compound, method, result
gas-phase reaction GaCp3 → GaCp2 + Cp, PBE0-D3(BJ), "min. d(Ga-C) to the dissociating ligand, reactant structure 2.022 angstrom; longest gallium-carbon distance to the departing ligand in the reactant 3.284 angstrom; Wiberg-Mayer bond order to the leaving group (total) 0.95; relaxed bond force constant k_relaxed for the bond that dissociates 164 N/m; Q_Bader(L), L = leaving ligand, reactant geometry -0.43 e; electronic dissociation energy to frozen fragments 301 kJ mol⁻¹"
gas-phase reaction GaCpMe2 → GaMe2 + Cp, PBE0-D3(BJ), "min. d(Ga-C) to the dissociating ligand, reactant structure 2.177 angstrom; longest gallium-carbon distance to the departing ligand in the reactant 3.187 angstrom; Wiberg-Mayer bond order to the leaving group (total) 1.00; Q_Bader(L), L = leaving ligand, reactant geometry -0.49 e; electronic dissociation energy to frozen fragments 327 kJ mol⁻¹"
gas-phase reaction Ga(iPrCp)3 → Ga(iPrCp)2 + iPrCp, PBE0-D3(BJ), "min. d(Ga-C) to the dissociating ligand, reactant structure 2.014 angstrom; longest gallium-carbon distance to the departing ligand in the reactant 3.357 angstrom; Wiberg-Mayer bond order to the leaving group (total) 0.91; relaxed bond force constant k_relaxed for the bond that dissociates 172 N/m; Q_Bader(L), L = leaving ligand, reactant geometry -0.44 e; electronic dissociation energy to frozen fragments 317 kJ mol⁻¹"